DFT results

r2SCAN run on P at the (11-21)[1-100] symmetric tilt grain boundary in hcp Ru, substituting for Ru 1.9 Å from the boundary plane, one solute atom per 0.84 nm² (remark: this method missed its lab check) finished: segregation energy relative to a substitutional site in bulk Ru (negative = favorable segregation) = -0.86 eV